Relaxed structures from a DFT study of cleavage through a sheet of W on Mo sites in the (100) plane of Mo (Im-3m); 2.52 W per nm² or 1 per 4 primitive cells of the plane, neutral cell, cut between atomic planes 1.58 Å apart

They can include metastable forms, forms that only their symmetry keeps from distorting, and reference structures, such as a clean host or a free molecule. Many lattices were held, and may come from another functional. Learned potentials proposed many of the starting structures, and made any amorphous part.

A slab (39 Mo and 1 W atoms), relaxed in r2SCAN with the first 8 atoms held:
40
Lattice="6.3028 0 0 0 6.3028 0 0 0 26.7" pbc="T T F"
Mo 1.576 1.575 12.553
Mo 4.728 1.575 12.553
Mo 1.576 4.727 12.553
Mo 4.728 4.727 12.553
Mo 0 0 14.128
Mo 3.152 0 14.128
Mo 0 3.151 14.128
Mo 3.152 3.151 14.128
Mo 1.403 1.402 6.363
Mo 4.901 1.749 6.363
Mo 4.554 4.553 6.363
Mo 1.75 4.9 6.363
Mo 3.162 0.01 7.794
Mo 3.142 3.141 7.795
Mo 0.011 3.161 7.794
Mo 6.294 6.293 7.794
Mo 1.574 1.573 9.41
Mo 4.731 1.578 9.409
Mo 1.579 4.73 9.409
Mo 4.725 4.724 9.41
Mo 0.001 0 10.962
Mo 3.152 0 10.962
Mo 0.001 3.151 10.962
Mo 3.152 3.151 10.962
Mo 1.577 1.576 15.717
Mo 4.729 1.575 15.718
Mo 1.575 4.728 15.718
Mo 4.727 4.726 15.721
Mo 3.158 0.003 17.273
Mo 3.15 3.149 17.27
Mo 0.004 3.158 17.273
Mo 6.3 6.299 17.274
Mo 1.561 1.561 18.878
Mo 4.741 1.588 18.881
Mo 1.589 4.74 18.881
Mo 4.715 4.714 18.892
Mo 3.335 0.207 20.333
W 2.99 2.99 20.303
Mo 0.208 3.334 20.333
Mo 6.124 6.123 20.327

A periodic cell of the crystal with a sheet of the guest (Mo39W), relaxed in r2SCAN with its height free:
{"group": "P4/mmm", "cell": {"a": 6.303, "c": 15.762}, "sites": [["Mo", "1b", 0, 0, 0.5], ["Mo", "2e", 0, 0.5, 0.5], ["Mo", "2g", 0, 0, 0.1], ["Mo", "2g", 0, 0, 0.2998], ["Mo", "2h", 0.5, 0.5, 0.1], ["Mo", "2h", 0.5, 0.5, 0.3001], ["Mo", "4i", 0, 0.5, 0.1], ["Mo", "4i", 0, 0.5, 0.2999], ["Mo", "4j", 0.25, 0.25, 0], ["Mo", "8r", 0.2498, 0.2498, 0.3999], ["Mo", "8r", 0.25, 0.25, 0.2], ["W", "1d", 0.5, 0.5, 0.5]]}
